- WRh2 [Cmcm]: AM05 volume 14.1 Å³ per atom